Computed values

Br12Cs3Sn4 [Im-3m, cubic] by r2SCAN+rVV10 => spectral reflectance R(λ) at 450 nm 23 %, spectral reflectance R(λ) at 550 nm 22 %, spectral reflectance R(λ) at 633 nm 17 %, spectral reflectance R(λ) at 650 nm 16 %
Ca2GeNi [R3m, rhombohedral] by r2SCAN+rVV10 => spectral reflectance R(λ) at 450 nm 46 %, spectral reflectance R(λ) at 550 nm 47 %, spectral reflectance R(λ) at 633 nm 53 %, spectral reflectance R(λ) at 650 nm 54 %
LaY5Ag6 [Cmmm] by r²SCAN => spectral reflectance R(λ) at 450 nm 37 %, spectral reflectance R(λ) at 550 nm 40 %, spectral reflectance R(λ) at 633 nm 53 %, spectral reflectance R(λ) at 650 nm 54 %
Pd2Te3Zr [P21/m, monoclinic] by r2SCAN+rVV10 => spectral reflectance R(λ) at 450 nm 41 %, spectral reflectance R(λ) at 550 nm 36 %, spectral reflectance R(λ) at 633 nm 31 %, spectral reflectance R(λ) at 650 nm 30 %
Ge4Ni3TiY2 [P-4m2, tetragonal] by r²SCAN => spectral reflectance R(λ) at 450 nm 45 %, spectral reflectance R(λ) at 550 nm 44 %, spectral reflectance R(λ) at 633 nm 52 %, spectral reflectance R(λ) at 650 nm 52 %
Zn2Sn [Imm2] by r²SCAN => spectral reflectance R(λ) at 450 nm 76 %, spectral reflectance R(λ) at 550 nm 74 %, spectral reflectance R(λ) at 633 nm 75 %, spectral reflectance R(λ) at 650 nm 75 %
AuGeTe3 [C2/m] by r2SCAN+rVV10 => spectral reflectance R(λ) at 450 nm 38 %, spectral reflectance R(λ) at 550 nm 40 %, spectral reflectance R(λ) at 633 nm 46 %, spectral reflectance R(λ) at 650 nm 46 %
AuLaSr [Cmcm, orthorhombic] by r²SCAN => spectral reflectance R(λ) at 450 nm 52 %, spectral reflectance R(λ) at 550 nm 64 %, spectral reflectance R(λ) at 633 nm 65 %, spectral reflectance R(λ) at 650 nm 65 %
Al3La2Mg [R-3m, rhombohedral] by r²SCAN => spectral reflectance R(λ) at 450 nm 63 %, spectral reflectance R(λ) at 550 nm 65 %, spectral reflectance R(λ) at 633 nm 60 %, spectral reflectance R(λ) at 650 nm 59 %
Pd14SbSn [P4/mmm, tetragonal] by r²SCAN => spectral reflectance R(λ) at 450 nm 58 %, spectral reflectance R(λ) at 550 nm 60 %, spectral reflectance R(λ) at 633 nm 64 %, spectral reflectance R(λ) at 650 nm 65 %
EuFe2Si2 [I4/mmm, tetragonal] by r²SCAN => spectral reflectance R(λ) at 450 nm 43 %, spectral reflectance R(λ) at 550 nm 49 %, spectral reflectance R(λ) at 633 nm 49 %, spectral reflectance R(λ) at 650 nm 49 %
Mo2V5 [C2/m, monoclinic] by r²SCAN => spectral reflectance R(λ) at 450 nm 55 %, spectral reflectance R(λ) at 550 nm 60 %, spectral reflectance R(λ) at 633 nm 60 %, spectral reflectance R(λ) at 650 nm 61 %